Computed values

| compound | space group | case | method | remark | result |
|---|---|---|---|---|---|
| Si3CGe2 | I-4m2 | -1.2% uniaxial strain along [110] | PBEsol | - | electronic DOS in a window of about ±0.2 eV centered on the Fermi energy 0.095 states/eV per atom; strain energy Es 0.986 meV/atom; longitudinal stress in uniaxial tension (+) or compression (−) -1.499 GPa |
| Cu2SiSe3 | Imm2, No. 44 | - | LDA | - | electronic DOS in a window of about ±0.2 eV centered on the Fermi energy 0.102 states/eV per atom |
| Al3RhRu4Ti2 | P4mm, No. 99 | - | PBEsol | - | electronic DOS in a window of about ±0.2 eV centered on the Fermi energy 0.478 states/eV per atom; shear modulus (VRH average) 112.1 GPa; aggregate Young's modulus Y (VRH) 288.1 GPa; elastic constant C11 392.3 GPa; elastic constant C12 135.8 GPa; elastic constant C13 142.8 GPa |
| NiSi2 | I4/mcm, No. 140 | on the lattice of NiAl2 | MS1 | - | electronic DOS in a window of about ±0.2 eV centered on the Fermi energy 0.399 states/eV per atom |
| AlMn2 | I4/mcm, No. 140 | - | LDA | not the ground state; doubtful | electronic DOS in a window of about ±0.2 eV centered on the Fermi energy 1.111 states/eV per atom |
| LaAg2Sn2 | I4/mmm | - | LDA | - | electronic DOS in a window of about ±0.2 eV centered on the Fermi energy 0.267 states/eV per atom |
| AlTiNb | Imma, No. 74 | - | MS-PBEl | - | electronic DOS in a window of about ±0.2 eV centered on the Fermi energy 0.915 states/eV per atom |
| TiTaSi4 | C2/m, No. 12 | on the lattice of ZrTiSi4 | PBEsol | - | electronic DOS in a window of about ±0.2 eV centered on the Fermi energy 0.401 states/eV per atom; intraband plasma frequency ωp (isotropic average) 5.690 eV; ρ0λ averaged over transport directions 11.06 10⁻¹⁶ Ω m² |